{"formula": "TaV3", "sg": "Fm-3m", "case": "(100) surface", "xc": "GGA-PBEsol", "surface energy [J/m²]": 2.7}